uncovered TiN(100) surface, reaction AlEt3 → AlEt2* + Et* (dissociative adsorption), 1.16 nm² supercell by r2SCAN+rVV10 -> TS bond length of the Al–C bond that is cleaved 3.34 Å, lower bound on ν_imag at the transition state 93 cm^-1